Calculated properties

Calculations on an O atom (bonded to 2 In and 2 Zn; 3.28 Å from the defect) at interstitial H (charge +1; as a hydroxyl; nearest metals Zn at 2.4 Å, In at 2.5 Å, Zn at 2.8 Å, Zn at 2.9 Å and Ga at 3.2 Å) in amorphous InGaZnO4 of low density (4.75 g/cm³) with LAK on r2SCAN geometries (remark: such values missed their lab check; a learned potential made the glass; includes a lasting rearrangement of the glass) yield a ¹⁷O NMR quadrupolar coupling parameter C_Q of 1.83 MHz.
With LAK on r2SCAN geometries, we obtain for an O atom (bonded to 3 In; 2.86 Å from the defect) at an O vacancy holding two H (charge +2; as one H on metal and a hydroxyl; the missing O was bonded to 3 In and 1 Zn; nearest metals In at 2.1 Å, In at 2.1 Å, In at 2.6 Å, Zn at 2.7 Å and In at 3.6 Å) in a-In–Ga–Zn–O with cation ratio In:Ga:Zn = 5:1:3 (remark: such values missed their lab check; a learned potential made the glass; includes a lasting rearrangement of the glass) a ¹⁷O NMR quadrupolar coupling parameter C_Q of 5.30 MHz.